1. rhombohedral NaAg2InCl6 (R3): DFT (PBEsol) incompressibility 35 GPa
2. HfTiW2Si4 (Pmmm): OFR2 calculated bandgap energy 0.00 eV
3. In2TeSe, ultrathin sheet: vdW-DF-cx calculated bandgap energy 1.25 eV
4. orthorhombic SrNa2SiTe4 (I222): PET-MAD-S 1.6 (machine-learned potential) (remark: without LO-TO splitting) maximum zone-center phonon frequency (no LO-TO splitting) 347 1/cm